Computed values

Calculations on CsCdCl2Br (No. 123) with BLYP yield a shear modulus (Hill average) of 11.22 GPa, a Young's modulus (Hill average) of 29.10 GPa, an elastic constant C11 of 42.76 GPa, an elastic constant C12 of 16.65 GPa and an elastic constant C13 of 13.63 GPa. With optPBE-vdW, we obtain for Ir5Ag (No. 123) (remark: without LO-TO splitting) a highest zone-center phonon of 191 cm⁻¹. Calculations on CoPtAs (No. 129) with LAK (remark: doubtful: it includes the strain energy of another functional's geometry) yield a formation energy of -0.01 eV per atom. Calculations on CaGe4O9 (No. 5) with TPSS yield an electron effective mass of 0.35 electron masses. Calculations on Mg2AlTaO6 (R3) with r²SCAN yield an elastic Debye temperature of 681.7 K. Calculations on CoIr2Al2 (No. 139) with PBEsol+DMFT yield a largest lasting moment of a d shell in the paramagnet of 1.041 μB, a largest instantaneous moment of a d shell of 1.705 μB and a mass enhancement of the quasiparticles of 1.951. Calculations on CsKIn2Pb2 (No. 99) with GGA-PBEsol (remark: doubtful: the k-mesh, or the interpolation on it, may be too coarse) yield a density of states within about 0.2 eV of the Fermi level of 0.218 states/eV per atom. Calculations on Sc2NbVO8 (No. 38) with vdW-DF yield a computed smallest direct gap of 3.272 eV. Calculations on TlOBr (Pmmn) with r²SCAN+D3(BJ) yield a shear modulus (Hill average) of 15.27 GPa, a Young's modulus (Hill average) of 39.37 GPa and a Poisson's ratio (Hill average) of 0.289. Calculations on LiNbO3-type TiFeO3 with r²SCAN yield a computed band gap of 0.17 eV. With GGA-PBEsol, we obtain for Ta2Nb2VN5 (No. 187) (biaxially strained by +3% in the (0001) plane, cell otherwise fixed) a density of states within about 0.2 eV of the Fermi level of 0.133 states/eV per atom, an energy relative to the unstrained cell of 44.33 meV/atom and a mean in-plane stress, positive in tension of 21.84 GPa. Calculations on NiAs-type IrSn (P63/mmc) (-1.5% biaxial strain in the (11-20) plane) with AM05 yield a density of states within about 0.2 eV of the Fermi level of 0.418 states/eV per atom and a mean Fermi velocity of 7.404 10⁵ m/s. With r²SCAN-L, we obtain for Sc4Sn3Ge (No. 25) (remark: doubtful: it includes the strain energy of another functional's geometry) a formation energy of -0.62 eV per atom. With SevenNet-0 (machine-learned potential), we obtain for PtCu2Al3 (No. 123) a volume of 13.9 Å³ per atom. With r²SCAN, we obtain for YSb2 (No. 129) a volume of 27.8 Å³ per atom. Calculations on CH7P7O4 (Pc) (at 4.5 GPa) with HSEsol yield a computed band gap of 1.70 eV.